DFT results

When Cl6K2Si (space group Fm-3m) is calculated with WC, the effective mass of electrons is 0.53 m_0.